{"formula": "RbLi4La", "sg": "P6/mmm", "case": "-3% uniaxial strain along [0001]", "xc": "DFT (LDA)", "DOS near E_F (about ±0.2 eV) [states/eV per atom]": 0.884, "strain energy per atom [meV/atom]": 1.419, "σ (uniaxial, tension positive) [GPa]": -0.362}